Simulation summary

With r2SCAN, we obtain for the strontium yttrium molybdenum oxide Sr$_3$Y$_2$MoO$_9$ (P$\bar{3}$m1) (remark: doubtful: two programs disagree under PBEsol) a hole mass (harmonic mean over directions) of 1.341 m_e.
Calculations on the Li-Th-Bi compound Li$_2$ThBi$_2$ (P$\bar{3}$m1) (at 3 GPa) with TM (remark: doubtful: the gap is so narrow that the bands may be inverted) yield a hole mass (harmonic mean over directions) of 0.264 m_e.
Calculations on Nb$_2$Re$_2$S$_7$Te (Pm) (+1.5% uniaxial strain along [010], other dimensions held) with r2SCAN+rVV10 yield a hole mass (harmonic mean over directions) of 1.032 m_e.
Calculations on MgZnNa4Si2Se8 (Amm2) (at 1 GPa) with PBEsol (remark: doubtful) yield a hole mass (harmonic mean over directions) of 0.973 m_e.
Calculations on lanthanum tantalate (LaTaO$_4$) (Pbca) (+1.2% biaxial strain in the (001) plane) with r2SCAN yield a hole mass (harmonic mean over directions) of 0.919 m_e, an energy relative to the unstrained cell of 3.757 meV/atom and a mean in-plane stress, positive in tension of 3.483 GPa.
Calculations on the calcium phosphide Ca$_5$P$_8$ (C2/m) (+2% biaxial strain in the (001) plane) with PBEsol yield a hole mass (harmonic mean over directions) of 0.635 m_e, an energy relative to the unstrained cell of 6.133 meV/atom and a mean in-plane stress, positive in tension of 2.266 GPa.
With r2SCAN+D3(BJ), we obtain for SnH$_2$F$_2$ (C2/c) (remark: doubtful) a hole mass (harmonic mean over directions) of 1.076 m_e.
Calculations on MgZn$_3$Se$_3$Te (P3m1) with HLE16 yield a hole mass (harmonic mean over directions) of 0.458 m_e.
Calculations on ordered Hf$_{0.5}$Ti$_{0.5}$O$_2$ (Pm) with r2SCAN yield a hole mass (harmonic mean over directions) of 1.280 m_e, a shear modulus (Hill average) of 91.90 GPa, a Young's modulus (Hill average) of 243.0 GPa, a Poisson's ratio (Hill average) of 0.322 and a longitudinal speed of sound in a polycrystal of 6.696 km/s.
With MS-B86bl, we obtain for the scandium copper aluminum oxide Sc$_2$CuAlO$_5$ (P3m1) (remark: doubtful: the gap is so narrow that the bands may be inverted) a hole mass (harmonic mean over directions) of 3.193 m_e.
With r2SCAN+D3(BJ), we obtain for Hf$_2$SnS$_5$Se (P3m1) a hole mass (harmonic mean over directions) of 0.334 m_e.
With r2SCAN, we obtain for CdBe$_4$S$_3$Te$_2$ (Imm2) (+2.25% shear strain between [001] and [100]) a hole mass (harmonic mean over directions) of 0.456 m_e, an energy relative to the unstrained cell of 1.497 meV/atom and a shear stress of 1.089 GPa.
With r2SCAN, we obtain for KCuBi$_2$O$_2$Se$_2$ (P$\bar{4}$m2) (remark: doubtful) a hole mass (harmonic mean over directions) of 0.894 m_e.
Calculations on NaCl3 (R-3m) (-1% uniaxial strain along [1-100]) with MS1 (remark: doubtful: the cells may differ in a second way, such as a distortion that only some of them made, so their differences needn't come from the stated change) yield a hole mass (harmonic mean over directions) of 2.560 m_e, an energy relative to the unstrained cell of -0.792 meV/atom and a uniaxial stress, positive in tension of 0.036 GPa.
With r2SCAN, we obtain for coesite (silica) (-1.6% biaxial strain in the (010) plane) a hole mass (harmonic mean over directions) of 3.413 m_e, an energy relative to the unstrained cell of 5.161 meV/atom and a mean in-plane stress, positive in tension of -4.082 GPa.
With r2SCAN+D3(BJ), we obtain for C$_4$H$_{10}$Se (P1) a hole mass (harmonic mean over directions) of 3.572 m_e.